DFT results

When an O atom (bonded to 2 Ga and 1 Zn; 3.43 Å from the defect) at an O vacancy (charge +2; the missing O was bonded to 1 In and 2 Zn; nearest metals Zn at 2.2 Å, In at 2.4 Å, Zn at 3.0 Å, Ga at 3.1 Å and Ga at 3.2 Å) in low-density a-InGaZnO4 model with ρ = 5.24 g·cm⁻³ is calculated with r²SCAN (remark: such values missed their lab check; a learned potential made the glass), the ¹⁷O quadrupolar coupling constant C_Q is 6.19 MHz and the EFG asymmetry parameter η is 0.26.